Q: What does r2SCAN give for YTiRu2 [P4/mmm]?
A: The σ_abs/V for a small spherical nanoparticle in water at λ = 400–700 nm is 9.8 μm²/μm³ and the σ_abs/V for a small spherical nanoparticle in water at λ = 700–1350 nm is 5.7 μm²/μm³.

Task: estimate the r2SCAN result for Sc5Zn4Ga [P4/mmm].
Answer: σ_abs/V for a small spherical nanoparticle in water at λ = 400–700 nm 16 μm²/μm³ and σ_abs/V for a small spherical nanoparticle in water at λ = 700–1350 nm 4.6 μm²/μm³

Task: estimate the r2SCAN+rVV10 result for Ca2IrB [R3m].
Answer: σ_abs/V for a small spherical nanoparticle in water at λ = 400–700 nm 21 μm²/μm³ and σ_abs/V for a small spherical nanoparticle in water at λ = 700–1350 nm 10 μm²/μm³

Task: estimate the r2SCAN result for MgFeRh4Al2 [P4/mmm].
Answer: σ_abs/V for a small spherical nanoparticle in water at λ = 400–700 nm 13 μm²/μm³ and σ_abs/V for a small spherical nanoparticle in water at λ = 700–1350 nm 4.9 μm²/μm³

Q: What does r2SCAN give for Sc3AlC3 [Pmma]?
A: The σ_abs/V for a small spherical nanoparticle in water at λ = 400–700 nm is 19 μm²/μm³ and the σ_abs/V for a small spherical nanoparticle in water at λ = 700–1350 nm is 8.3 μm²/μm³.

Q: What does r2SCAN give for SrFeGa3 [Pm-3m]?
A: The σ_abs/V for a small spherical nanoparticle in water at λ = 400–700 nm is 11 μm²/μm³ and the σ_abs/V for a small spherical nanoparticle in water at λ = 700–1350 nm is 3.4 μm²/μm³.

Q: What does r2SCAN give for ZrPd5Au6 [Immm]?
A: The σ_abs/V for a small spherical nanoparticle in water at λ = 400–700 nm is 15 μm²/μm³ and the σ_abs/V for a small spherical nanoparticle in water at λ = 700–1350 nm is 4.7 μm²/μm³.

Q: What does r2SCAN give for Ti2InGa [P4/mmm]?
A: The σ_abs/V for a small spherical nanoparticle in water at λ = 400–700 nm is 15 μm²/μm³ and the σ_abs/V for a small spherical nanoparticle in water at λ = 700–1350 nm is 6.4 μm²/μm³.